| Compound | Case | Method | Remark | Result |
|---|---|---|---|---|
| rearranged a-Si3N4 slab with NH2 and NH species | one impact of a neutral 25 eV Ne atom, normally incident, aimed 1.12 Å from N at depth 4.2 Å and 0.41 Å from Si at depth 5.2 Å, substrate temperature 0 K, depths relative to the highest substrate atom, negative above it | r2SCAN molecular dynamics | one trajectory, not a mean; a learned potential made the glass | projectile KE after 0.8 fs 24.99 eV; projectile KE after 5 fs 24.96 eV; projectile KE after 9.3 fs 24.91 eV; projectile KE after 13.5 fs 24.81 eV; projectile KE after 17.7 fs 24.65 eV; projectile KE after 21.9 fs 23.88 eV |
| F-passivated 2×1 Si(100) surface with each dimer atom capped by a single F | one impact of a neutral 75 eV Ar atom, normal incidence, aimed at a point 0.1 Å from the middle of the widest gap between the top atoms, trajectory passing 1.89 Å from a Si atom 1.2 Å below the top and 0.15 Å from a Si atom 2.5 Å below the top, slab at 0 K, depth measured down from the host's highest atom, negative above it | r2SCAN molecular dynamics | one trajectory, not a mean | projectile KE after 21.3 fs 65.94 eV; projectile KE after 25.1 fs 47.67 eV; projectile KE after 26.9 fs 25.35 eV; projectile KE after 87.1 fs 0.65 eV; projectile KE after 211.9 fs 0.22 eV; projectile KE after 336.9 fs 0.03 eV |
| two-dimensional WSe2 monolayer | one impact of a neutral 25 eV Kr atom, normal incidence (polar angle 0°), impact parameter 0.1 Å to the highest W atom and 1.84 Å and 1.87 Å to two top-layer Se atoms, slab temperature 0 K, depths below the host's topmost atom, negative above | r2SCAN molecular dynamics | one trajectory, not a mean | projectile KE after 1.3 fs 25.03 eV; projectile KE after 9.8 fs 24.91 eV; projectile KE after 18.5 fs 23.96 eV; projectile KE after 27.5 fs 20.05 eV; projectile KE after 38 fs 10.44 eV; projectile KE after 40.7 fs 8.04 eV |
| bare monoclinic HfO2(-111) | one impact of a neutral 50 eV Ar atom, incident at 55° from the normal, on a line that passes 1.49 Å from O 0.6 Å below the top and 0.70 Å from Hf 0.9 Å below the top, slab at 0 K, depths below the host's highest atom, negative above it | r2SCAN molecular dynamics | one trajectory, not a mean | projectile KE after 105.8 fs 16.96 eV |
| amorphous SiO2 grafted with 4.1 Si-CH3 per nm² | one impact of a neutral 25 eV Xe atom, incident along the surface normal, path 0.98 Å from H at 1.2 Å above the top and 1.54 Å from H at 1.4 Å above the top, substrate at 0 K, depths relative to the highest host atom, positive downward | r2SCAN molecular dynamics | the total energy wasn't well conserved; one trajectory, not a mean; a learned potential made the glass | projectile KE after 1.3 fs 25.01 eV; projectile KE after 11.8 fs 24.79 eV; projectile KE after 22.3 fs 23.64 eV; projectile KE after 34.3 fs 20.16 eV; projectile KE after 46.3 fs 15.64 eV; projectile KE after 61.3 fs 11.65 eV |
| adsorbate-free MgO(100) | one impact of a neutral 25 eV Ar atom, normal incidence, on a line 0.62 Å from O and 1.48 Å from Mg, both at the top, slab at 0 K, depth measured down from the highest host atom, negative above it | r2SCAN molecular dynamics | the total energy wasn't well conserved; one trajectory, not a mean | projectile KE after 1.2 fs 25.04 eV; projectile KE after 7.1 fs 25.02 eV; projectile KE after 13 fs 24.62 eV; projectile KE after 19.1 fs 21.69 eV; projectile KE after 26.1 fs 11.48 eV; projectile KE after 42.1 fs 1.03 eV |